{"compound": "the Mo adatom on Si-terminated C11b MoSi2(101)", "system": "ideal cut, lowest-energy termination", "method": "PBEsol + transition-state theory with r2SCAN vibrations", "remark": "the same calculation in r2SCAN missed its lab check on pure metals' adatoms; a lower path may exist; this ideal face wouldn't be stable in equilibrium; may not be converged with the cell's size", "log10 [δ_sD_s (cm³/s)] across [010], 100 °C, stoichiometric compound": -58.5, "log10 [δ_sD_s (cm³/s)] across [010], 300 °C, stoichiometric compound": -40.9, "log10 [δ_sD_s (cm³/s)] across [010], 400 °C, stoichiometric compound": -36.1}
{"compound": "missing silicon atom on the C11b WSi2(103) surface terminated by a mixed silicon–tungsten layer", "system": "ideal, unreconstructed surface", "method": "RPBE + transition-state theory with r2SCAN vibrations", "remark": "the same calculation in r2SCAN missed its lab check on pure metals' adatoms; this ideal face wouldn't be stable in equilibrium; may not be converged with the cell's size", "log10 [δ_sD_s (cm³/s)] across [010], 100 °C, stoichiometric compound": -45.3, "log10 [δ_sD_s (cm³/s)] across [010], 300 °C, stoichiometric compound": -32.6, "log10 [δ_sD_s (cm³/s)] across [010], 400 °C, stoichiometric compound": -29.0}